Calculated properties

SnPdNiHf (F-43m) / rev-vdW-DF2 (remark: doubtful: it includes the strain energy of another functional's geometry) / formation energy referenced to the Fm-3m phases of HfPd2Sn and HfNi2Sn: 33.22 meV per atom